Calculated properties

Within PBEsol on HSE06 geometries, a Mg vacancy complexed with a H interstitial defect in periclase (MgO) (charge 0, spin 1/2, about C4v symmetry) (remark: HSE06, which gave the structure, may spread the hole too far) is found to have an integrated spin density summed over all H sites of 0.00 electrons, an integrated spin density summed over all Mg sites of -0.01 electrons and an integrated spin density summed over all O sites of 1.01 electrons.
Within r²SCAN, an O atom (bonded to 4 Zn; 2.63 Å from the defect) at an O vacancy holding one H (charge -1; as H on metal; the missing O was bonded to 1 In, 1 Ga and 2 Zn; nearest metals Zn at 2.0 Å, Ga at 2.0 Å, In at 2.1 Å, Zn at 2.3 Å and Zn at 3.4 Å) in a-InGaZnO (In:Ga:Zn = 1:1:2) (remark: not checked against measurements; a learned potential made the glass; it may ionize in a larger cell; metals trap two of the electrons, and in HSE06 such forms are almost never as stable as charge +1; without the cell's charged background, about 0.2 eV higher per unit of positive charge; with the core hole its sign may differ) is found to have an initial-state contribution to the O 1s binding energy shift from the average over O atoms in the defect-free film of -0.26 eV and an initial-state contribution to the O 1s binding energy shift, referenced to the same atom with no defect present of -0.23 eV.
The model's 4 Si atoms bonded to two Si, one N and one O in the Si in a stack of Si₄O₅N₂ film on the Si(001) substrate was studied in PBEsol on HSE06 geometries (remark: atoms' shifts narrowly missed their lab check; one small model of the interface; the frozen core made Si's shifts 12% too large in test molecules), where its mean initial-state Si 2p core-level shift (CLS), referenced to the average BE inside the Si equals 0.92 eV, its lowest initial-state contribution to the Si 2p chemical shift from the mean peak position inside the silicon equals 0.77 eV and its highest initial-state silicon 2p binding energy minus the corresponding mean inside the Si equals 1.12 eV.
polar orthorhombic (Pca21) Hf₀.₅Zr₀.₅O₂ with Gd on 6.25% of the cation sites and compensating vacancies on 1.56% of the O sites ((111) film at +2% biaxial strain, one quasi-random Hf15Zr15Gd2O63 cell) was studied in r²SCAN+rVV10 (remark: not checked against measurements), where its tr(ε^S)/3 (static, relative) equals 26.4, its out-of-plane static relative permittivity of the film, strain-clamped equals 25.0, its mean optical dielectric constant equals 4.83, its static dielectric constant along the long a axis at fixed strain equals 21.4, its ε_22^S (static) equals 27.4 and its ε_c at fixed strain (static, polar axis) equals 30.5.
Within a collision-limit estimate on r²SCAN-D4//PBE0-D3(BJ), the gas-phase reaction La(dmae)3 → La(dmae)2 + dmae (dmae: 2-dimethylaminoethoxo) (remark: not checked against measurements; the functionals disagree widely) is found to have a log10 of an upper bound on the high-pressure rate constant in s⁻¹ at 200 °C of -31.0, a log10 of an upper bound on the high-pressure rate constant in s⁻¹ at 300 °C of -21.9 and a log10 of an upper bound on the high-pressure rate constant in s⁻¹ at 400 °C of -15.5.
Mn solute atom at an Cd lattice site, coherent TB on (111), in CdTe (space group F-43m) (a rotation twin, charge 0) was studied in r²SCAN, where its Q_Bader(Mn), site nearest the fault plane equals 0.99 e, its shortest interatomic distance from Mn at the site adjacent to the fault plane (closest site) equals 2.753 Å, its Bader charge of Mn far from the fault equals 0.99 e, its Mn nearest-neighbour distance far from the fault plane equals 2.751 Å and its V_rel (far from the fault) equals -7.6 Å3.
substitutional Ta on the Ni site at the Σ3 (112)[1-10] symmetric tilt grain boundary of CsCl-type NiAl (one solute atom per 0.80 nm²) was studied in r²SCAN (remark: not checked against measurements), where its minimum segregation energy over all sites, relative to a substitutional site in bulk NiAl (negative if bound) equals -0.95 eV.
A C atom (in C4H12HfO4; bonded to 3 H and O; C-O 1.40 Å; one of 3 alike) of reacted Hf(OMe)4 (split into C3H9HfO3 (on O) and CH3O (on Si)) on a-SiO₂ with F coverage of 4.1 nm⁻² (coverage 0.69 per nm²) was studied in r²SCAN ΔSCF on r²SCAN+rVV10 geometries (remark: its lab check passed, but had no case like this; one small patch, and a learned potential made the glass; the surface is metastable, as it has a lower form; other products may be lower), where its C 1s XPS binding energy referred to the vacuum level of the surface before adsorption and calibrated to a single measured peak equals 291.91 eV.
A surface Ru atom (bonded to H, 6 Al and 4 Ru; level with the adsorbate-free surface's top heavy atom) beside reacted SiHCl3 (split into Cl2Si (on Ru), H (on Ru) and Cl (on Al and Ru)) on pristine RuAl(110) (coverage 1.00 per nm²) was studied in r²SCAN ΔSCF on r²SCAN+rVV10 geometries (remark: its lab check passed, but had no case like this; other products may be lower), where its ΔE_B(Ru 3d5/2) relative to the substrate line equals -0.06 eV, its Ru 3d5/2 CLS in the initial-state approximation, relative to the substrate peak equals 0.07 eV and its final-state (screening) contribution to the Ru 3d5/2 binding energy shift from the substrate line equals -0.13 eV.
Within LDA on r²SCAN+rVV10 geometries, a free-standing (111) film of 5 cation layers cut from polar orthorhombic (Pca21) ZrO2 (polar axis c, with 1 × (O added as a peroxide) on each face per 46 Å² cell) (remark: not checked against measurements; it may have no barrier to the lower form; only metastable) is found to have a ΔE_vac (P+ surface minus P− surface) of -1.71 eV.
Within B3LYP-D4/C-PCM with no outer waters, water-solvated C₂H₄N₄ (singlet, protonated at ring N; ligand, in any protonation state: 3-amino-1,2,4-triazole) is found to have a maximum harmonic vibrational wavenumber of 3656 1/cm.
Within B2GP-PLYP-D3(BJ)//ωB97X-D3(BJ), the gas-phase electron-impact dissociative ionization ReOBr + e⁻ → O⁺ + ReBr + 2e⁻ (remark: not checked against measurements; includes a large, rough spin-orbit shift; a ground state's spin is unsure) is found to have a thermochemical threshold at 0 K of 20.71 eV.
Within LAK on r²SCAN geometries, a Ga atom (bonded to 5 O at 1.84 to 2.22 Å) in amorphous Ga-Zn mixed oxide with a molar Ga-to-Zn ratio of 5:1 (defect-free, quenched sample 1) (remark: such values missed their lab check; a learned potential made the glass) is found to have a NQCC C_Q for Ga-71 of 25.9 MHz.
Within r²SCAN+rVV10//rev-vdW-DF2, the sublimation Ga2(tBu)4(C2H6NO)2(s) → Ga2(tBu)4(C2H6NO)2(g) (C2H6NO has SMILES CN(C)[O-]) (molecular crystal, space group P-1, 2 formula units per primitive cell) (remark: the same calculation in rev-vdW-DF2 missed its lab check on differences between like compounds) is found to have an electronic sublimation energy (no vibrational corrections) of 153.8 kJ/mol and a molar enthalpy of sublimation at T = 298 K, taken as the electronic sublimation energy minus 2RT of 148.9 kJ/mol.
Within r²SCAN-D4//ωB97X-D3(BJ), the gas-phase dissociative ionization e⁻ + NsBu2 → CH3CHNCH(CH3)CH2CH3 + C2H5⁺ + 2 e⁻ (parent molecule: di-sec-butylaminyl radical) (remark: not checked against measurements) is found to have a thermochemical threshold at 0 K of 9.02 eV.
amorphous Ti₃₈B₂₅N₃₇ with one Ti atom replaced by Rh (mean over sites) was studied in RPBE on r²SCAN geometries (remark: not checked against measurements; a learned potential made the glass; sites were chosen for an easy hop of the host's atom), where its migration barrier into a neighboring Ti vacancy equals 1.38 eV.
Within transition-state theory on optB88-vdW//r²SCAN+rVV10, bis(ethylcyclopentadienyl)ruthenium adsorbed on a full inhibitor layer of benzotriazole (bound by benzotriazole + NH2* → C6H4N3* + NH3; 3.4 per nm²), less one molecule per cell, on amorphous Si₃N₄ film surface with NH₂ and NH site densities of 4.3 and 4.3 nm⁻², respectively (1.16 nm² cell) (remark: not checked against measurements; one patch of a glass that a learned potential made; the slab has a lower form; with estimated vibrations) is found to have an Arrhenius E_des for intact molecular desorption at 250 °C of 1.26 eV, a decadic logarithm of the molecular desorption rate constant in s⁻¹ at 150 °C of 3.2, a decadic logarithm of the molecular desorption rate constant in s⁻¹ at 250 °C of 6.1 and a decadic logarithm of the molecular desorption rate constant in s⁻¹ at 350 °C of 8.0.
the gas-phase reaction PtI → Pt + I was studied in a collision-limit estimate on ωB97M(2)//PBE0-D3(BJ) (remark: not checked against measurements; spin-orbit coupling is treated only roughly; a ground state's spin is unsure; the program warned about an electronic state), where its log10 of an upper bound on the high-pressure rate constant in s⁻¹ at 200 °C equals -10.9, its log10 of an upper bound on the high-pressure rate constant in s⁻¹ at 300 °C equals -6.5 and its log10 of an upper bound on the high-pressure rate constant in s⁻¹ at 400 °C equals -3.4.
Within rev-vdW-DF2//r²SCAN+rVV10, the reaction F(g) → F(surface) on (2×2) phase of oxygen on Ru(0001) (0.25 monolayer, threefold hcp sites) after fluorine adsorption to a coverage of 23.8 atoms nm⁻² (1.01 nm² cell) (remark: r2SCAN+rVV10 missed its lab check; a rebuilt layer, which a real surface needn't reach) is found to have a mean differential reaction energy over the range from zero to this coverage of -3.52 eV.
breakdown of CH₂CO already adsorbed on cobalt (0001) into CH₂* and CO* was studied in rev-vdW-DF2 (remark: not checked against measurements), where its ΔE of reaction with adsorbates at infinite separation equals -0.62 eV.
Within RPBE//rev-vdW-DF2, detachment of PF₃ from surface-bound Rh(PF₃), with both PF₃ and Rh staying adsorbed, on Rh(111) is found to have an E_a from the adsorbed reactant of 0.32 eV.
Within transition-state theory on rev-vdW-DF2//r²SCAN+rVV10, the etch step (*NH)(*O)SiF2 + HF(g) → (*O)SiF3···*NH2 (HF adding across the Si-N back bond; once the site has reacted with 1 HF) on amorphous Si2N2O with 1.7 NH2, 3.4 OH and 3.4 NH per nm² (at the Si that starts bonded to F at 1.58, F at 1.60, O at 1.62 and N at 1.68 Å, 1.18 nm² cell) (remark: r2SCAN+rVV10 missed its lab check on barriers; a higher saddle may lie on the way; its edge-sharing tetrahedra may be unusually reactive; one patch of a glass that a learned potential made; one site of one small amorphous model; the surface is metastable, as it has a lower form) is found to have a log10(r/s⁻¹) for barrier crossing per vacant site from the gas at 1 Torr and 250 °C of -1.5, a log10(r/s⁻¹) for barrier crossing per vacant site from the gas at 1 Torr and 600 °C of -0.1, a log10 of the rate constant in s⁻¹ for passage from the adsorbed state through the TS at 25 °C of -6.7, a log10 of the rate constant in s⁻¹ for passage from the adsorbed state through the TS at 250 °C of 1.2 and a log10 of the rate constant in s⁻¹ for passage from the adsorbed state through the TS at 600 °C of 5.4.
An ordered monolayer of the thiol C11H22S (R-SH → RS* + H*, R = undec-10-enyl, H* on a surface anion) on alpha-phase Al₂O₃ with a clean exposed (0001) plane (2.56 molecules per nm², 1 per cell) was studied in r²SCAN+rVV10 on rev-vdW-DF2 geometries (remark: not checked against measurements), where its monolayer formation energy per molecule from the uncoated substrate and the vapor (negative values favorable) equals -2.40 eV.
S at the fcc Ir Σ9 (221)[1-10] symmetric tilt GB (most stable site, one solute atom per 0.89 nm²) was studied in r²SCAN, where its distance between the sulfur solute and its closest iridium neighbor equals 2.28 Å, its Bader partial charge of the S impurity atom equals -0.21 e and its Voronoi volume of the S solute equals 15.7 Å3.